gaseous B(vinyl), name: vinylboron by r2SCAN-D4//ωB97X-D3(BJ) (remark: not checked against measurements) → ionisation energy (vertical) 8.22 eV, adiabatic ionization energy (AIE) 8.10 eV, EA (vertical) 0.59 eV, adiabatic electron affinity 0.96 eV, negative-ion vertical detachment energy 1.11 eV
Ir(EtCp)(cod) adsorbed on Al/Ir-terminated IrAl(110), cod: 1,5-cyclooctadiene by rev-vdW-DF2 → largest C-C bond length inside the adsorbate 1.54 Å, maximum Ir–C bond distance in the adsorbate 2.33 Å
OH-terminated α-Al2O3(0001) with a bridging-OH coverage of 15.3 per nm², reaction OH* + EtSH → SEt* + H2O (surface group's replacement), 1.37 nm² cell by r2SCAN+rVV10 (remark: the product isn't quite the equation's) → d(Al-S) of the new bond, product 2.20 Å
gas-phase fragmentation of TeCl2⁺ to Cl⁺ and neutral TeCl by ωB97M-V//ωB97X-D3(BJ) (remark: not checked against measurements) → energy of dissociation at 0 K 6.68 eV
amorphous WO3 with 4.1 × 10¹⁴ OH/cm² (model of W native oxide), reaction O-H* + RuO4 → O-RuO3(OH)*, 1.46 nm² cell by HSE06-D3(BJ)//r2SCAN+rVV10 (remark: not checked against measurements; one patch of a glass that a learned potential made; the product isn't quite the equation's) → ΔE_rxn (separated reactants → adsorbed products) 0.31 eV
gas-phase reaction HfCp(OiPr)3 → HfCp(OiPr)2 + OiPr by ωB97M(2)//PBE0-D3(BJ) (remark: not checked against measurements) → bond dissociation energy at 298 K (as an enthalpy) 479.4 kJ mol⁻¹
C impurity at the coincidence-matched Rh(111)/bilayer-graphene heterointerface, substituting for Rh 2.4 Å from the interface plane, one solute atom per 0.81 nm², matched at 13:16 surface cells, rotated by 13.9°, graphene strained by -1.6% and -1.6% by r2SCAN+rVV10 (remark: not checked against measurements; an idealized interface, with no sites tried inside the graphene; the solute relaxes over 1 Å off that site) → segregation energy relative to an interstitial site in bulk Rh (negative = favorable segregation) 0.56 eV
hydroxylated α-cristobalite SiO2(101) with 4.9 single silanols per nm², reaction O-H* + NiCp2 → O-Ni(C5H5)* + CpH (first ligand exchange), 1.63 nm² cell by transition-state theory on HSE06-D3(BJ)//r2SCAN+rVV10 (remark: r2SCAN+rVV10 missed its lab check on barriers; the products lie above the transition state) → log10 k (s⁻¹) for barrier crossing from the adsorbed state, 100 °C 0.6, log10 k (s⁻¹) for barrier crossing from the adsorbed state, 200 °C 3.0, log10 k (s⁻¹) for barrier crossing from the adsorbed state, 300 °C 4.6, log10 k (s⁻¹) for barrier crossing from the adsorbed state, 400 °C 5.7
indium-doped wurtzite Ga0.75Sc0.25N (4.17% of cation sites), stress-free, one quasi-random Ga34Sc12In2N48 cell, lowest unconstrained path found for polarization reversal in 48 formula units by LDA (remark: not checked against measurements) → energy barrier to polarisation reversal, ΔEb 91.0 meV per formula unit
RhCl(PF₃)* → Rh(PF₃)* + Cl* on Rh(111) by r2SCAN+rVV10//rev-vdW-DF2 (remark: the same calculation in rev-vdW-DF2 missed its lab check; the slab's lower magnetic state isn't used) → forward activation barrier from the adsorbed reactant 0.40 eV
hydrogen at an interstitial site near the junction of monoclinic-phase HfO2(001) and amorphous SiO2, 3.4 Å into the amorphous SiO2 from interface 2, bonded to 1 O at charge +1, bonded to 1 Si at charge -1, Fermi level at the VBM of monoclinic HfO2, against H2 molecules by r2SCAN (remark: one site in one model; its depth differs with its charge; not checked against measurements) → defect formation energy in charge state +1 -2.29 eV
the aqueous cleavage of the Si-C bond of Si(CH2SiH3)2F-CH2SiH3 (a cluster model of SiC or SiCO) by OH⁻, 3 further explicit waters, etchant at 1 mol/L, associative path by B3LYP-D4/C-PCM (remark: this method missed its lab check) → ΔG at 25 °C from the lower to the upper of the two points defining the ωB97M-V barrier 125.5 kJ mol⁻¹